Computed values

PBEsol ΔSCF on r2SCAN+rVV10 geometries gives a surface Ni atom (bonded to H, 6 Al and 4 Ni, and to 2 B of the adsorbate; level with the adsorbate-free surface's top heavy atom) beside reacted B2H6 (split into B2H5 (on Al and Ni) and H (on Ni)) on clean NiAl(110) (adsorbed at an areal density of 1.08/nm²) (remark: its lab check passed, but had no case like this; other products may be lower) a core-level Ni 2p3/2 binding energy (from the Fermi level, calibrated to one measured line) of 853.24 eV and a core-level Ni 2p3/2 binding-energy shift (relative to the substrate's own line) of 0.37 eV.